Computed values

Crystal  Symmetry  System  Theory  net magnetization [μ_B/atom]
CoPdAu2In  P3m1  -1% uniaxial strain along [0001]  GGA-PBEsol  0.00
Mg2NiO3  Immm, no. 71  -  HSE06 hybrid DFT  0.00
ferberite (iron tungstate)  P2/c, no. 13  (001) plane strained biaxially by +2.25%  optB88-vdW  0.67
FePd2Se2  Ibam  -1.6% uniaxial strain along [010]  r2SCAN meta-GGA  0.48